Simulation summary

## HfO8Si2Zr (space group P2)
PBE results
average nearest-neighbor distance at the 6-coordinate Si site: 1.849 Å

## MgO3Si (space group C2/m)
PBEsol results
average nearest-neighbor distance at the 6-coordinate Si site: 1.827 Å